Simulation summary

crystal & space group & system & theory & minimum interatomic distance r_min for Cl-Cl pairs [Å] & minimum Cl–N nearest-neighbor distance [Å] & minimum Cl–Zr nearest-neighbor distance [Å] & minimum interatomic distance r_min for N-N pairs [Å] & minimum N–Zr nearest-neighbor distance [Å] & minimum interatomic distance r_min for Zr-Zr pairs [Å] \\
\hline
ZrN & Fm-3m & random substitution of nitrogen by chlorine, concentration 12% on the nitrogen sublattice, 5.8 per 100 sites overall & PBEsol & 2.88 & 2.99 & 2.39 & 3.08 & 2.08 & 2.79 \\